DFT results

compound & symmetry & system & functional & computed energy band gap [eV] \\
\hline
Pd$_{3}$Cu$_{2}$ (001) surface & P4/mmm & 9.0 Å film & HSEsol & 0.00 \\
HgZn$_{4}$S$_{3}$Se$_{2}$ & Imm2 & - & DFT-LDA & 0.89 \\
Au5Ag2In3 & C2/c & (001) surface, 5.2 Å film & HISS & 0.00 \\
ordered SnSe$_{1.5}$S$_{0.5}$ & - & two-dimensional structure & r2SCAN meta-GGA & 1.12 \\
ScNi2P2 & I4/mmm & (100) surface, 3.7 Å film & HSE06 hybrid DFT & 0.00 \\
Sr$_{2}$AlO$_{4}$ (001) surface & I4/mmm & 18.7 Å film & HISS & 0.00 \\
NaBi3O4Br2 & Amm2 & (110) surface, 3.9 Å film & N12 & 2.74 \\
Ag$_{3}$TeSe$_{3}$Cl & R3m & - & r2SCAN meta-GGA & 1.16 \\